InGaZnO4 in the R3m structure with 11.1% Re occupancy of the Ga positions (dopant density 1.4×10²¹ cm⁻³), crystalline, separate Ga and Zn layers, periodic dopants (q = 0, site sym. m), undoped r2SCAN cell, w/o SOC by LAK on r2SCAN geometries (remark: not checked against measurements; another form is close in energy, and other methods may prefer it) → theoretical ε̄_d(maj) − EV of the in-gap Re d level, majority spin 1.31 eV, theoretical bottom of the Re d level in the majority-spin channel within the bandgap, relative to the valence band maximum 1.07 eV, theoretical top of the majority-spin-channel Re d defect band in the gap, referenced to the VBM 1.49 eV, filling of the majority-spin Re d level in the gap 100 %, Re weight of the majority-spin Re d level in the band gap 64 %